Calculated properties

rev-vdW-DF2 on r2SCAN+rVV10 geometries run on non-crystalline Na2Si2O5, reaction Na-O + NH3 → Na-NH2 + H-O of one molecule with one Na-O bond, attack at Na in 5-fold O coordination, breaking a typical 2.24 Å bond to O, which has 1 Si and 3 Na nearest neighbors and bond angles of 86°, 116° and 120° with that bond (remark: barely checked against measurements; a learned potential made the glass; other bonds change too; probably about 0.2 eV too low, to judge by coupled cluster on molecules; the search is unsure in glasses with a metal; the attacked bond doesn't fully break; a higher saddle may lie on the way) finished: activation barrier (from the molecule's lowest state beside the bond) = 1.56 eV
PBEsol run on perovskite SrHfO3 with 2 In for Hf and 1 O vacancy in 8 formula units, lowest arrangement found, stress-free, space group Pm, pseudocubic axes a ≤ b ≤ c (remark: not checked against measurements) finished: lattice constant a = 4.075 Å, lattice constant b = 4.079 Å, lattice constant c = 4.087 Å, volume per formula unit = 67.93 Å³, mean bond angle at the anions that join octahedra = 155.4 degrees, largest deviation of a cell angle from 90° = 0.5 degrees
rev-vdW-DF2//r2SCAN+rVV10 run on SnF4(001) surface, reaction Sn(OH)2* + F* + H2O(g) → Sn(OH)3* + HF(g) at a top Sn atom (originally bonded to 6 F), 1.65 nm² slab cell (remark: not checked against measurements) finished: reaction energy of the ligand's uptake = -0.13 eV
DD-PBE0 on HSE06 geometries run on o-HfO2 (Pca21, #29), Ti_Hf–F_O pair, charge 0, spin 1/2, on the O site with 3 Hf at a mean 2.10 Å, about C1 symmetry, nucleus: O with 1 Ti at 2.10 Å and 3 Hf at 2.12 to 2.23 Å, 2.1 Å from the atom with the most spin (remark: the electron may be partly the host's own) finished: isotropic ¹⁷O hyperfine coupling a = 2.70 MHz, axial ¹⁷O hyperfine coupling b (A∥ = a + 2b) = -2.19 MHz, quadrupole coupling eQVzz/h of ¹⁷O = -1.00 MHz, net spin on the atom (in its Voronoi cell) = 0.017 electrons
binary-encounter-Bethe (BEB) theory on G0W0 levels//ωB97X-D3(BJ) run on gaseous MoBr2(CO), name: dibromo(carbonyl)molybdenum (remark: not checked against measurements) finished: total electron-impact ionization cross section at 70 eV = 17.2 Å², total electron-impact ionization cross section at 100 eV = 16.3 Å², total electron-impact ionization cross section at 200 eV = 12.7 Å², total electron-impact ionization cross section at 500 eV = 7.32 Å², total electron-impact ionization cross section at 1000 eV = 4.41 Å²
r²SCAN run on B incorporated in place of trivalent Si (bonded to three Si) near the interface of the HfSiO4/Si(001) stack, 0.6 Å into the silicon from its lower (001) interface with HfSiO4 (interface 2) (remark: one site in one model; the same calculation in HSE06 missed its lab check) finished: transition level above valence band of Si (0/-1) = 0.72 eV
r2SCAN+rVV10 run on fluorinated monoclinic HfO2(-111), with 18.3 F per nm², reaction Hf(HCOO)3* + F* → Hf vacancy + HfF(HCOO)3(g) at a top Hf atom (originally bonded to 6 F; already out on the surface, 6.3 Å from its lattice site), in a rebuilt form of the surface, 1.31 nm² cell (remark: not checked against measurements; includes a rearrangement of the surface; the surface has many rebuilt forms, and lower ones may exist; the surface is metastable, as it has a lower form) finished: desorption energy of the etch product = 3.83 eV
r2SCAN+rVV10 run on non-crystalline Zr2Al2O7, reaction Al-O + H2 → Al-H + H-O of one molecule with one Al-O bond, at one 1.81 Å bond selected for low product energy, attacked Al coordinated by 5 O, leaving O by 2 Al and 1 Zr, its other bonds at 104° and 136° to the breaking bond (remark: not checked against measurements; a learned potential made the glass; the search is unsure in glasses with a metal) finished: energy of the molecule beside the bond before it reacts (relative to the free gas and the empty glass) = 0.94 eV
DD-RSH-CAM run on YAG (Al5O12Y3) (Ia-3d, #230), Cr_Y (remark: less sure for a partly filled d or f shell; the carriers may be the host's own; a charge may not be stable; the host's gap may be too wide; this method missed its lab check) finished: transition level above valence band (+3/+2) = 1.12 eV, transition level below conduction band (+3/+2) = 6.95 eV
ωB97M-V/SMD//B3LYP-D4 run on the aqueous cleavage of the Si-O bond of Si(OH)2-O in the ring Si(OH)2O(SiH2O) (a cluster model of strained SiO2) by HF with HCl, 3 further explicit waters, etchant at 1 mol/L, its parts already together, associative path (remark: this method missed its lab check; a structure keeps a stray imaginary mode) finished: Gibbs energy of the intermediate relative to the separated reactants (adduct, 25 °C) = -20.2 kJ/mol
r2SCAN-D4//ωB97X-D3(BJ) run on intermediate of the gas-phase ligand exchange YCp3 + AlCl3 → YCp2Cl + AlCpCl2, singlet, with both the reactant and the product bonds (remark: not checked against measurements) finished: enthalpy at 298 K relative to the separated reactants = -129.4 kJ/mol
r2SCAN-D4/SMD//B3LYP-D4 run on the aqueous cleavage of the Sn-O bond of Sn(CH3)2(OH)-OSn(OH)2CH3 (a cluster model of a tin-oxo resist) by H2O2 (keeping its O-O bond), 3 further explicit waters, etchant at 1 mol/L, a path on which the metal first binds the new group (remark: this method missed its lab check; rough, as its top isn't a saddle; the metal has fewer neighbors than in many solids, so may react far more easily than its film; the metal may hold too few waters; ωB97M-V's barriers on metals are below measured ones; forms with a further bridge, which can be much lower, were left out) finished: Gibbs energy barrier at 25 °C (largest rise from the reactants or any minimum reached first) = 22.4 kJ/mol, log10 of the Eyring rate per bond in s⁻¹ (25 °C, 1 mol/L of etchant) = 8.9
DD-PBE0 + transition-state theory with r2SCAN prefactors run on interstitial H in amorphous In-W-Zn oxide (In:W:Zn = 3:1:2), 155-atom sample no. 1 (remark: a learned potential made the glass; the activation energy is too high, to judge by measurements on In-Ga-Zn oxides) finished: activation energy of the defect's diffusivity (charge +1, 100 to 400 °C) = 1.01 eV, log10 of the diffusivity's Arrhenius prefactor in cm²/s (charge +1, 100 to 400 °C) = -2.0
RPBE//rev-vdW-DF2 run on reaction Ru(cymene)(chd)* → Ru(cymene)* + chd* on Ru(0001) precovered with 5.0 O per nm², 1.59 nm² cell, chd: 1,3-cyclohexadiene, cymene: p-cymene (remark: the barrier may be too high, as the path starts above the reactants' lowest state; the path may rise further; any barrier to entering the layer is left out; only an estimate, as no saddle converged) finished: energy of the transition state relative to the gas-phase reactant = 2.77 eV
TASK run on an O vacancy with added F near the interface of GeO2 on Ge(001), 0.4 Å into the amorphous GeO2 from interface 1 (remark: one site in one model; the same calculation in HSE06 missed its lab check) finished: transition level above valence band of Ge (+1/-1) = 0.55 eV
RPBE run on Co at the coincidence interface of Rh(111) with TiN(001), one solute atom per 1.00 nm², matched at 16:11 surface cells, rotated by 4.3°, TiN strained by 2.4% and -0.8% (remark: not checked against measurements; an idealized interface, with no sites tried inside the TiN) finished: segregation energy from a substitutional site in bulk Rh (negative if bound) (most stable site) = -0.12 eV